Simulation summary

At the evGW@r2SCAN level, RbKMnF6 (#216) (up-up-down-down spin configuration) shows a calculated band gap of 9.57 eV.